Simulation summary

Formula & Symmetry & Functional & Result \\
\hline
Eu(NO$_3$)$_3$ & P2$_1$/c, monoclinic & r²SCAN+rVV10 & hole mass (along b) 2.1 m_e \\
LaPdAuIn & R3m & DFT (r2SCAN) & states at Fermi level with spin-orbit coupling 0.61 per eV per atom \\
LiBaLaTe$_3$ & Cmcm, orthorhombic & r²SCAN+rVV10 & electron density of states mass 0.53 m_e; effective density of conduction states at 300 K 9.6e+18 per cm³; distance to the next conduction band 0.38 eV; hole mass 1.0 m_e; hole density of states mass 1.6 m_e; effective density of valence states at 300 K 5.2e+19 per cm³ \\
TiV$_2$P & Cmcm, orthorhombic & DFT (r2SCAN) & field gradient Vzz (Ti) -1.65 ×10²¹ V/m²; field gradient's asymmetry (Ti) 0.23; quadrupole coupling size (Ti) 9.86 MHz; highest NQR line (Ti) 2.10 MHz; field gradient Vzz (V) -2.71 ×10²¹ V/m²; field gradient's asymmetry (V) 0.77 \\